At the r2SCAN level, Cl at the (10-11)[1-210] symmetric tilt grain boundary of hcp Ru (substitutional at the most open Ru site, one solute per 0.66 nm²) (remark: this method missed its lab check) shows an energy of the segregated solute minus that of the solute on a substitutional site in bulk Ru of -0.16 eV.

According to r2SCAN, Ta at the coincidence interface of Ru(0001) with β-Si3N4(0001) (substituting on the most open Ru site, one solute atom per 1.58 nm², matched at 25:3 surface cells, rotated by 30°, Si3N4 strained by 2.6% and 2.6%) (remark: not checked against measurements; an idealized interface, with no sites tried inside the Si3N4) has an energy of the segregated solute minus that of the solute on a substitutional site in bulk Ru of -0.53 eV.